Crystal & Space group & Method & Lowest zone-centre optic mode frequency (negative when imaginary) [1/cm] \\
\hline
cubic magnesium gallium nitride Mg$_6$Ga$_2$N & Fm$\bar{3}$m, cubic & hybrid DFT (HSE06) & 86.67 \\